Calculated properties

formula & space group & case & theory & result \\
\hline
SnSc$_{4}$Te$_{7}$ & P-3m1, trigonal & - & r²SCAN+rVV10 & directional harmonic mean hole mass ⟨1/m$_{h}$*⟩⁻¹ 0.516 m_0 \\
Pb$_{2}$PtO$_{2}$F$_{2}$ & I4/mmm, tetragonal & - & SevenNet-l3i5 (machine-learned potential) & second-order elastic constant C$_{44}$ 21.52 GPa; ν$_{VRH}$ 0.363; longitudinal sound speed in the polycrystalline material 3.715 km/s; transverse acoustic velocity v$_{T}$ in polycrystalline form 1.724 km/s; Θ$_{D}$ (elastic) 226.2 K \\
NbAg$_{2}$ & Immm, orthorhombic & same cell size and shape as NbPd$_{2}$ & DFT-PBEsol & incompressibility 241 GPa \\
NaYCo$_{4}$O$_{8}$ & F-43m, cubic & - & DFT-r2SCAN & heat of formation -1.80 eV atom⁻¹ \\
TiTaO4 & I-4m2 & - & DFT-PBEsol & volume 12.2 Å³/atom \\
Ag$_{3}$CuS$_{2}$ & I4$_{1}$/a, tetragonal & (001) biaxial strain, ε = +1.6% & DFT-HSE06 & absorption edge at α = 10 μm⁻¹ 2.659 eV; power reflection coefficient at 589 nm 28.44 %; refractive index n (λ = 589 nm) 3.284; refractive index n (λ = 193 nm) 1.962; Im(ñ) at 193 nm 1.756 \\
SiP$_{2}$O$_{7}$ & P6$_{3}$/m, hexagonal & - & WC & directional harmonic mean hole mass ⟨1/m$_{h}$*⟩⁻¹ 1.811 m_0 \\
InSbSSe$_{2}$ & P3m1, trigonal & uniaxial ε_[11-20] = +1%, ε$_{⊥}$ = 0 & HSE06+D3(BJ) & conduction-band effective mass 0.17 m_0 \\